With DFT (PBE), we obtain for CoInCu [P3m1, #156] a volume of 15 Å³/atom. Calculations on ordered Sc$_{0.5}$In$_{0.5}$N [Cm, #8] with PBEsol0 yield a calculated band gap of 3.1 eV.